* Zn$_{2}$TeS in I-42d, #122, wavelength: 405, thickness: 500, diameter: 20, bias: 1.2, gap: HSE06, bands: semilocal: a photodiode's simulation (drift-diffusion, with HSE06's gap and AMSET on r²SCAN's bands) quantum efficiency at a wavelength of 405 nm 94 %, photocurrent density at saturation 8524.1 A/cm²